Calculated properties

crystal	symmetry	system	method	remark	result
CaS$_{2}$C$_{2}$O$_{6}$F$_{6}$	R$\bar{3}$, rhombohedral	-1.2% biaxial strain parallel to (0001)	evGW@r2SCAN	-	calculated smallest valence-to-conduction band gap at the same k-point 11.53 eV
Ta8Si	I4/mmm	-	DFT-PBEsol	doubtful: the cell is unstable against strain in DFT	c$_{11}$ 194.6 GPa; c$_{12}$ 262.3 GPa; c$_{13}$ 168.0 GPa; c$_{33}$ 272.9 GPa; c$_{44}$ 89.75 GPa
Co$_{3}$PtAl$_{4}$	Im$\bar{3}$m, cubic	-	DFT-r2SCAN	-	average DOS within approximately ±0.2 eV of the Fermi level 0.316 states/eV per atom; spin polarization P close to the Fermi level 36.64 %; largest on-site spin moment 0.798 μ_B
TiTaIrCo$_{5}$	Pmm2, orthorhombic	-	DFT-HSE06	-	calculated electronic band gap 0.00 eV